r2SCAN predicts that Sc5GaN6 (space group P2/m) has an E_f of -1.85 eV/atom.

SevenNet-l3i5 (machine-learned potential) predicts that CuZn5 (space group R32) (remark: doubtful: it relaxed to a cell whose proportions differ from the given one's by over 8%) has an E_f of -0.05 eV/atom.

r2SCAN gives Ga3B3As4Sb2 (space group P3m1) an E_f of 0.08 eV/atom.

PBEsol gives HfNi2P2 (space group I4/mmm) an E_f of -0.87 eV/atom.

r2SCAN gives CaSnBr4 (space group C2/m) (remark: doubtful: it includes the strain energy of another functional's geometry) an E_f of -1.67 eV/atom.

vdW-DF-C09 gives Hg5ZnSe2Te4 (space group P3m1) an E_f of -0.14 eV/atom.

PET-OMat-S (machine-learned potential) gives ZnY3N (space group Pmmm) an E_f of -0.74 eV/atom.

PBEsol predicts that Cu5Si (space group R32) has an E_f of -0.09 eV/atom.